First-principles data

At the vdW-DF2 level, Pb substituting for Bi (site 2 of 2) in Ag2Bi2O2SSe in P4mm (1 in 8) (remark: doubtful: it includes the strain energy of another functional's geometry) shows a substitution energy of 0.0 eV.
At the DFT-r2SCAN level, a slab cut parallel to the (100) plane of PtZn3 (ca. 8 Å thick, outermost platinum exchanged for cobalt) (remark: doubtful) shows a density of states within about 0.2 eV of the Fermi level of 0.297 states/eV per atom, a spin polarisation near the Fermi level of -3.84 % and a largest spin moment on one atom of 1.629 μB.
According to DFT-r2SCAN, a neutral Zr vacancy (site 1 of 3) in Zr8CO3 in C2/m (36-atom cell) has a density of states within about 0.4 eV of the Fermi level of 0.586 states/eV per atom.
At the DFT-r2SCAN level, orthorhombic VIr5 in Cmmm shows an energy of formation of -0.4 eV/atom.
According to r2SCAN+rVV10, orthorhombic Ni5Si in Pmmn has a density of states within about 0.4 eV of the Fermi level of 0.894 states/eV per atom, a spin polarisation near the Fermi level of -39.15 % and a largest spin moment on one atom of 0.441 μB.
At the GW (G0W0@r2SCAN) level, a neutral O-site vacancy (next to 1 Al, 1 Ga and 2 Ni) in orthorhombic NiGaAlO4 in Imma (periodic cell with 28 atoms) (remark: not the ground state) shows a theoretical widest gap near the Fermi level of 2.875 eV and a theoretical gap between filled and empty levels of 2.875 eV.
According to DFT-HSE06, a slab cut parallel to the (100) plane of ScPd7Ge2 (slab thickness of about 8 Å, indexed in the ordered cell, Pd atoms nearest the surface replaced with Ni) (remark: doubtful: the cells may differ in a second way, such as a distortion that only some of them made, so their differences needn't come from the stated change) has a density of states within about 0.2 eV of the Fermi level of 0.344 states/eV per atom.
According to HISS, a neutral Ni-on-Ge antisite defect (6-fold site) in monoclinic Y3Ni7Ge4 in C2/m (periodic cell with 28 atoms) has a density of states within about 0.4 eV of the Fermi level of 0.442 states/eV per atom.